First-principles data

Ti4Co7Ge3Si3 [R3m], neutral Ti vacancy (12-fold site), 34-atom cell, from the pure elements
functional: DFT-LDA
remark: doubtful: it includes the strain energy of another functional's geometry
defect formation energy: 3.35 eV

HfNi9Si2 [P4/mmm], neutral Si monovacancy, 48-atom host supercell, chemical potentials taken from the elemental phases
functional: DFT (PBEsol)
defect formation energy: 3.83 eV

In5S8 [I-4m2], neutral S self-interstitial, 26-atom simulation cell, S-rich chemical potentials
functional: optB88-vdW
remark: doubtful: it includes the strain energy of another functional's geometry
defect formation energy: -0.82 eV

Al3P2As [P-4m2], neutral antisite Al on the As sublattice, 48-atom host supercell, chemical potentials taken from the elemental phases
functional: PET-OMat-S (machine-learned potential)
defect formation energy: 3.38 eV

ordered PbS0.75Te0.25 [Amm2], neutral Pb monovacancy (site 1 of 3), 32-atom host supercell, chemical potentials taken from the elemental phases
functional: DFT (r2SCAN)
defect formation energy: 2.42 eV

Ca3Au2Zn2Sb4 [P-3m1], neutral Ca monovacancy (12-fold site), 44-atom host supercell, chemical potentials taken from the elemental phases
functional: DFT (PBEsol)
remark: doubtful
defect formation energy: 2.85 eV

Hf2Cu3Ga [Fmmm], neutral antisite Ga on the Hf sublattice (next to 10 Cu, 2 Ga and 2 Hf), 36-atom host supercell, chemical potentials taken from the elemental phases
functional: PET-OMat-S (machine-learned potential)
defect formation energy: 0.87 eV

Ca5Mg [P-62m], neutral Mg self-interstitial, 36-atom simulation cell, Ca-rich chemical potentials
functional: DFT (PBEsol)
defect formation energy: 1.02 eV